| formula | system | theory | remark | est. post-escape outward K.E. of F (recoil energy 4.12 eV) [eV] | est. post-escape outward K.E. of F (recoil energy 5.585 eV) [eV] |
|---|---|---|---|---|---|
| initially adsorbate-free Cu(111) slab with F added at an areal density of 9.1 nm⁻² | recoil ejection of F from the surface, T = 0 K, cell area A = 0.66 nm², outward recoil ⊥ surface, outermost F bound to 3 substrate Cu atoms | r²SCAN molecular dynamics | not checked against measurements | 0.16 | 1.67 |